Computed values

## indium gallium zinc oxide (ZnInGaO4) in R3m, B substitutional on Zn
DD-RSH-CAM results
distance from the B atom to its nearest neighbour, O (charge +1): 1.54 Å
displacement of the B atom from the lattice site (charge +1): 0.05 Å